[r²SCAN with spin–orbit coupling] RuNiTi2Sb2 (space group I-42d), electrons (remark: The undoped crystal's own electrons and holes change the coefficient by 10 μV/K or more up to 10¹⁹ per cm³ at 600 K and up to 10²⁰ at 900 K, and the second set's often at heavier doping and lower temperature too. Those values hang on the gap, and on giving electrons and holes the same relaxation time. HSE06 gives these bands a gap of 0.75 eV): Seebeck coefficient at 300 K and a carrier concentration of 1e+18 cm⁻³ = -560 μV K⁻¹, Seebeck coefficient at 300 K and a carrier concentration of 1e+19 cm⁻³ = -363 μV K⁻¹, Seebeck coefficient at 300 K and a carrier concentration of 1e+20 cm⁻³ = -178 μV K⁻¹, Seebeck coefficient at 300 K and a carrier concentration of 1e+21 cm⁻³ = -54 μV K⁻¹
[r²SCAN with spin–orbit coupling] CuIn2PS2 (space group I-4m2), holes (remark: The undoped crystal's own electrons and holes change the coefficient by 10 μV/K or more up to 10¹⁸ per cm³ at 300 K, up to 10¹⁹ at 600 K and up to 10²⁰ at 900 K, and the second set's often at heavier doping and lower temperature too. Those values, of which some even have their sign reversed, hang on the gap, and on giving electrons and holes the same relaxation time. r2SCAN usually makes a gap too narrow. HSE06 gives these bands a gap of 0.97 eV): Seebeck coefficient at 300 K and a carrier concentration of 1e+18 cm⁻³ = 467 μV K⁻¹, Seebeck coefficient at 300 K and a carrier concentration of 1e+19 cm⁻³ = 349 μV K⁻¹, Seebeck coefficient at 300 K and a carrier concentration of 1e+20 cm⁻³ = 194 μV K⁻¹, Seebeck coefficient at 300 K and a carrier concentration of 1e+21 cm⁻³ = 75 μV K⁻¹
[HSE06 with spin–orbit coupling] SnCdCu2Te3Se (space group Cm), holes: Seebeck coefficient at 300 K and a carrier concentration of 1e+18 cm⁻³ = 405 μV K⁻¹, Seebeck coefficient at 300 K and a carrier concentration of 1e+19 cm⁻³ = 219 μV K⁻¹, Seebeck coefficient at 300 K and a carrier concentration of 1e+20 cm⁻³ = 97 μV K⁻¹, Seebeck coefficient at 300 K and a carrier concentration of 1e+21 cm⁻³ = 32 μV K⁻¹
[HSE06] NdNaS2 (space group R-3m), holes: Seebeck coefficient at 300 K and a carrier concentration of 1e+18 cm⁻³ = 648 μV K⁻¹, Seebeck coefficient at 300 K and a carrier concentration of 1e+19 cm⁻³ = 450 μV K⁻¹, Seebeck coefficient at 300 K and a carrier concentration of 1e+20 cm⁻³ = 254 μV K⁻¹, Seebeck coefficient at 300 K and a carrier concentration of 1e+21 cm⁻³ = 88 μV K⁻¹
[r²SCAN with spin–orbit coupling] chalcopyrite magnesium silicon nitride, electrons: Seebeck coefficient at 300 K and a carrier concentration of 1e+18 cm⁻³ = -383 μV K⁻¹, Seebeck coefficient at 300 K and a carrier concentration of 1e+19 cm⁻³ = -194 μV K⁻¹, Seebeck coefficient at 300 K and a carrier concentration of 1e+20 cm⁻³ = -59 μV K⁻¹
[HSE06 with spin–orbit coupling] Bi2Pt4Hf3Sb2 (space group I-42m), electrons: Seebeck coefficient at 300 K and a carrier concentration of 1e+18 cm⁻³ = -352 μV K⁻¹, Seebeck coefficient at 300 K and a carrier concentration of 1e+19 cm⁻³ = -167 μV K⁻¹, Seebeck coefficient at 300 K and a carrier concentration of 1e+20 cm⁻³ = -47 μV K⁻¹
[HSE06 with spin–orbit coupling] monoclinic copper germanium sulfide, electrons: Seebeck coefficient at 300 K and a carrier concentration of 1e+18 cm⁻³ = -291 μV K⁻¹, Seebeck coefficient at 300 K and a carrier concentration of 1e+19 cm⁻³ = -122 μV K⁻¹, Seebeck coefficient at 300 K and a carrier concentration of 1e+20 cm⁻³ = -65 μV K⁻¹, Seebeck coefficient at 300 K and a carrier concentration of 1e+21 cm⁻³ = -40 μV K⁻¹
[HSE06 with spin–orbit coupling] MgCu2SiTe3S (space group Cm), electrons: Seebeck coefficient at 300 K and a carrier concentration of 1e+18 cm⁻³ = -402 μV K⁻¹, Seebeck coefficient at 300 K and a carrier concentration of 1e+19 cm⁻³ = -214 μV K⁻¹, Seebeck coefficient at 300 K and a carrier concentration of 1e+20 cm⁻³ = -75 μV K⁻¹, Seebeck coefficient at 300 K and a carrier concentration of 1e+21 cm⁻³ = -43 μV K⁻¹
[r²SCAN with spin–orbit coupling] gray arsenic (space group R-3m), electrons (remark: The undoped crystal's own electrons and holes change the coefficient by 10 μV/K or more up to 10²⁰ per cm³ at 300 K, up to 10²¹ at 600 K and up to 10²¹ at 900 K, and the second set's often at heavier doping and lower temperature too. Those values, of which some even have their sign reversed, hang on the overlap, and on giving electrons and holes the same relaxation time. r2SCAN can close a real gap. HSE06 gives these bands no gap): Seebeck coefficient at 300 K and a carrier concentration of 1e+18 cm⁻³ = 12 μV K⁻¹, Seebeck coefficient at 300 K and a carrier concentration of 1e+19 cm⁻³ = 12 μV K⁻¹, Seebeck coefficient at 300 K and a carrier concentration of 1e+20 cm⁻³ = 11 μV K⁻¹, Seebeck coefficient at 300 K and a carrier concentration of 1e+21 cm⁻³ = -22 μV K⁻¹
[HSE06 with spin–orbit coupling] HfBa2Se4 (space group I4/mmm), holes: Seebeck coefficient at 300 K and a carrier concentration of 1e+18 cm⁻³ = 582 μV K⁻¹, Seebeck coefficient at 300 K and a carrier concentration of 1e+19 cm⁻³ = 386 μV K⁻¹, Seebeck coefficient at 300 K and a carrier concentration of 1e+20 cm⁻³ = 207 μV K⁻¹, Seebeck coefficient at 300 K and a carrier concentration of 1e+21 cm⁻³ = 83 μV K⁻¹
[r²SCAN with spin–orbit coupling] In2MgTe2Se2 (space group C2), holes: Seebeck coefficient at 300 K and a carrier concentration of 1e+18 cm⁻³ = 445 μV K⁻¹, Seebeck coefficient at 300 K and a carrier concentration of 1e+19 cm⁻³ = 257 μV K⁻¹, Seebeck coefficient at 300 K and a carrier concentration of 1e+20 cm⁻³ = 116 μV K⁻¹, Seebeck coefficient at 300 K and a carrier concentration of 1e+21 cm⁻³ = 63 μV K⁻¹
[HSE06 with spin–orbit coupling] Sn2CaBa3O6 (space group P-3m1), holes: Seebeck coefficient at 300 K and a carrier concentration of 1e+18 cm⁻³ = 462 μV K⁻¹, Seebeck coefficient at 300 K and a carrier concentration of 1e+19 cm⁻³ = 268 μV K⁻¹, Seebeck coefficient at 300 K and a carrier concentration of 1e+20 cm⁻³ = 103 μV K⁻¹, Seebeck coefficient at 300 K and a carrier concentration of 1e+21 cm⁻³ = 26 μV K⁻¹
[r²SCAN with spin–orbit coupling] normal spinel magnesium orthostannate (space group Fd-3m), holes: Seebeck coefficient at 300 K and a carrier concentration of 1e+18 cm⁻³ = 745 μV K⁻¹, Seebeck coefficient at 300 K and a carrier concentration of 1e+19 cm⁻³ = 547 μV K⁻¹, Seebeck coefficient at 300 K and a carrier concentration of 1e+20 cm⁻³ = 350 μV K⁻¹, Seebeck coefficient at 300 K and a carrier concentration of 1e+21 cm⁻³ = 162 μV K⁻¹
[r²SCAN with spin–orbit coupling] AgYSe2 (space group P-42_1m), holes: Seebeck coefficient at 300 K and a carrier concentration of 1e+18 cm⁻³ = 422 μV K⁻¹, Seebeck coefficient at 300 K and a carrier concentration of 1e+19 cm⁻³ = 230 μV K⁻¹, Seebeck coefficient at 300 K and a carrier concentration of 1e+20 cm⁻³ = 78 μV K⁻¹, Seebeck coefficient at 300 K and a carrier concentration of 1e+21 cm⁻³ = 49 μV K⁻¹
[r²SCAN with spin–orbit coupling] layered monoclinic germanium diselenide, electrons: Seebeck coefficient at 300 K and a carrier concentration of 1e+18 cm⁻³ = -532 μV K⁻¹, Seebeck coefficient at 300 K and a carrier concentration of 1e+19 cm⁻³ = -337 μV K⁻¹, Seebeck coefficient at 300 K and a carrier concentration of 1e+20 cm⁻³ = -161 μV K⁻¹, Seebeck coefficient at 300 K and a carrier concentration of 1e+21 cm⁻³ = -20 μV K⁻¹
[HSE06 with spin–orbit coupling] Mo2WTe2Se4 (space group P3m1), holes: Seebeck coefficient at 300 K and a carrier concentration of 1e+18 cm⁻³ = 590 μV K⁻¹, Seebeck coefficient at 300 K and a carrier concentration of 1e+19 cm⁻³ = 393 μV K⁻¹, Seebeck coefficient at 300 K and a carrier concentration of 1e+20 cm⁻³ = 200 μV K⁻¹, Seebeck coefficient at 300 K and a carrier concentration of 1e+21 cm⁻³ = 33 μV K⁻¹
[r²SCAN with spin–orbit coupling] ordered Cd0.5Zn0.5Te (space group P-4m2), holes: Seebeck coefficient at 300 K and a carrier concentration of 1e+18 cm⁻³ = 410 μV K⁻¹, Seebeck coefficient at 300 K and a carrier concentration of 1e+19 cm⁻³ = 236 μV K⁻¹, Seebeck coefficient at 300 K and a carrier concentration of 1e+20 cm⁻³ = 109 μV K⁻¹, Seebeck coefficient at 300 K and a carrier concentration of 1e+21 cm⁻³ = 30 μV K⁻¹
[HSE06 with spin–orbit coupling] Ba5Nb2O11 (space group C2/c), holes: Seebeck coefficient at 300 K and a carrier concentration of 1e+18 cm⁻³ = 657 μV K⁻¹, Seebeck coefficient at 300 K and a carrier concentration of 1e+19 cm⁻³ = 459 μV K⁻¹, Seebeck coefficient at 300 K and a carrier concentration of 1e+20 cm⁻³ = 261 μV K⁻¹, Seebeck coefficient at 300 K and a carrier concentration of 1e+21 cm⁻³ = 71 μV K⁻¹
[HSE06 with spin–orbit coupling] Zr2BaF10 (space group C2/c), holes (remark: The holes are so heavy that they may hop rather than move in bands, which the calculation assumes): Seebeck coefficient at 300 K and a carrier concentration of 1e+18 cm⁻³ = 770 μV K⁻¹, Seebeck coefficient at 300 K and a carrier concentration of 1e+19 cm⁻³ = 572 μV K⁻¹, Seebeck coefficient at 300 K and a carrier concentration of 1e+20 cm⁻³ = 373 μV K⁻¹, Seebeck coefficient at 300 K and a carrier concentration of 1e+21 cm⁻³ = 170 μV K⁻¹
[HSE06 with spin–orbit coupling] NaCa2Si3O9H (space group P-1), holes (remark: The holes are so heavy that they may hop rather than move in bands, which the calculation assumes): Seebeck coefficient at 300 K and a carrier concentration of 1e+18 cm⁻³ = 783 μV K⁻¹, Seebeck coefficient at 300 K and a carrier concentration of 1e+19 cm⁻³ = 584 μV K⁻¹, Seebeck coefficient at 300 K and a carrier concentration of 1e+20 cm⁻³ = 386 μV K⁻¹, Seebeck coefficient at 300 K and a carrier concentration of 1e+21 cm⁻³ = 188 μV K⁻¹
[HSE06 with spin–orbit coupling] Rb2CuCl3 (space group Pnma), electrons: Seebeck coefficient at 300 K and a carrier concentration of 1e+18 cm⁻³ = -380 μV K⁻¹, Seebeck coefficient at 300 K and a carrier concentration of 1e+19 cm⁻³ = -192 μV K⁻¹, Seebeck coefficient at 300 K and a carrier concentration of 1e+20 cm⁻³ = -63 μV K⁻¹
[HSE06 with spin–orbit coupling] claudetite II (arsenic trioxide), holes: Seebeck coefficient at 300 K and a carrier concentration of 1e+18 cm⁻³ = 549 μV K⁻¹, Seebeck coefficient at 300 K and a carrier concentration of 1e+19 cm⁻³ = 352 μV K⁻¹, Seebeck coefficient at 300 K and a carrier concentration of 1e+20 cm⁻³ = 168 μV K⁻¹, Seebeck coefficient at 300 K and a carrier concentration of 1e+21 cm⁻³ = 46 μV K⁻¹
[HSE06 with spin–orbit coupling] c-hafnium(IV) nitride, electrons: Seebeck coefficient at 300 K and a carrier concentration of 1e+18 cm⁻³ = -434 μV K⁻¹, Seebeck coefficient at 300 K and a carrier concentration of 1e+19 cm⁻³ = -240 μV K⁻¹, Seebeck coefficient at 300 K and a carrier concentration of 1e+20 cm⁻³ = -83 μV K⁻¹, Seebeck coefficient at 300 K and a carrier concentration of 1e+21 cm⁻³ = -21 μV K⁻¹
[HSE06 with spin–orbit coupling] Zn2AgBO4 (space group I-42m), holes: Seebeck coefficient at 300 K and a carrier concentration of 1e+18 cm⁻³ = 673 μV K⁻¹, Seebeck coefficient at 300 K and a carrier concentration of 1e+19 cm⁻³ = 475 μV K⁻¹, Seebeck coefficient at 300 K and a carrier concentration of 1e+20 cm⁻³ = 284 μV K⁻¹, Seebeck coefficient at 300 K and a carrier concentration of 1e+21 cm⁻³ = 122 μV K⁻¹